First-principles data

* Mo2Zn9Al3 (P-3m1): HSE06 near-Fermi-level density of states (DOS, window half-width ≈ 0.4 eV) 0.230 states/eV per atom
* Ga2 In4 P5 Sb1 (#5): PET-OMAD-S (machine-learned potential) enthalpy of formation -0.20 eV atom⁻¹
* Co3 Fe1 Sc1 Zr3 (#15): GGA-PBEsol (remark: doubtful: it relaxed to a cell whose proportions differ from the given one's by over 8%) enthalpy of formation -0.31 eV atom⁻¹
* Fe6SiGe2 (P-62m), (10-10) surface, 5.6 Å film: r²SCAN WF 4.66 eV
* rock-salt PuSb(001) surface, film thickness 12.3 Å: HSEsol (remark: doubtful: it includes the strain energy of another functional's geometry) surface energy per unit area -0.20 J/m^2
* RbNaSe (P4/nmm), (100) surface, 4.8 Å film: PBEsol+D3(BJ) ionization energy 2.80 eV
* Ga2 Hf2 W1 (#127): optPBE-vdW near-Fermi-level density of states (DOS, window half-width ≈ 0.4 eV) 0.572 states/eV per atom
* Ge3 Rh6 Si1 Sr1 (#187), neutral Ge on the Rh site (Ge_Rh) (12-fold site), supercell of 33 atoms: r²SCAN near-Fermi-level density of states (DOS, window half-width ≈ 0.4 eV) 0.373 states/eV per atom
* orthorhombic CaZrO3 (Pnma), Er substituting for Ca, 1 in 8: r²SCAN (remark: doubtful) net spin magnetization integrated over the cell 2.105 Bohr magnetons, largest on-site spin moment 2.609 Bohr magnetons
* Cu2 Ge1 S1 Se2(100) surface (#44), film thickness 11.7 Å: GGA-PBEsol WF 5.18 eV
* HgGeF6 (R-3), Ag substituting for Hg, 1 in 4: HSE06 (remark: doubtful) calculated largest E_g near the Fermi energy 2.272 eV
* Al1 Co1 Ir1 Mg1 (#216), Zn substituting for Co (Zn_Co), site fraction 1/8: r²SCAN unit cell dimension a 5.975 angstrom, ⟨d⟩ from the doped site to its 8 NNs 2.660 angstrom, per-atom volume change ΔV/V_0 1.552 %
* Cr1 N1 (#139), Mn substituting for Cr (Mn_Cr), site fraction 1/16: M11 net spin magnetization integrated over the cell 1 Bohr magnetons, largest on-site spin moment 3.905 Bohr magnetons
* As1 In5 N2 Sb2 (#8): r²SCAN enthalpy of formation -0.02 eV atom⁻¹
* Sc4Ir7Ge6 (Im-3m), Ga substituting for Ge, 1 in 12: MS-B86bl (remark: doubtful: it includes the strain energy of another functional's geometry) substitutional energy 0.25 eV
* Ti2Te (I4/mmm), (101) surface, 13.0 Å film: LDA+SOC calculated energy band gap 0.00 eV